| formula | space group | system | theory | remark | highest power factor over relaxation time (300 K) [×10¹⁰ W/(m K² s)] | highest power factor over relaxation time (600 K) [×10¹⁰ W/(m K² s)] | highest power factor over relaxation time (900 K) [×10¹⁰ W/(m K² s)] |
|---|---|---|---|---|---|---|---|
| trigonal Zr(HPO3)2 | #147 | p-type carriers | HSE06 + spin-orbit coupling | - | 10 | 20 | 27 |
| MoSeS | P-6m2 | electrons | r²SCAN + spin-orbit coupling | The undoped crystal's own electrons and holes change the coefficient by 10 μV/K or more up to 10¹⁸ per cm³ at 600 K and up to 10¹⁹ at 900 K, and the second set's often at heavier doping and lower temperature too. Those values hang on the gap, and on giving electrons and holes the same relaxation time. r2SCAN usually makes a gap too narrow. HSE06 gives these bands a gap of 0.97 eV | 8.7 | 16 | 24 |